Calculated properties

At the PBEsol level, monoclinic Ga₂S₃ (Cc) (+3.6% (001) biaxial strain, out-of-plane dimension fixed) shows an electron effective mass of 0.25 electron masses.
At the HSE06 level, Cs2H2Te (C2/c) (+1% biaxial strain in the (010) plane) shows a volume of 36.1 Å³ per atom.